First-principles data

RPBE//r2SCAN+rVV10 run on low-cristobalite SiO2(101) carrying 4.9 single (Q³) SiOH groups per 100 Å², reaction Zn-O-H* + Zr(NMe2)4 → Zn-O-Zr(NMe2)3* + HNMe2 (next cycle's ligand exchange; following O-H* + ZnMe2 → O-ZnMe* + CH4 and then O-ZnMe* + H2O → O-Zn(OH)* + CH4; the grafted Zn is bonded to one O and one OH of the surface), lateral cell size 1.63 nm² (remark: r2SCAN+rVV10 missed its lab check on barriers; a barrierless path may exist) finished: reaction barrier with respect to the adsorbed initial state = 0.00 eV, saddle-point energy relative to the reactant asymptote = 0.00 eV, activation barrier for the reverse reaction, starting from the adsorbed products = 1.23 eV, largest energy rise from any state to any later state along the reaction coordinate, including product desorption = 0.26 eV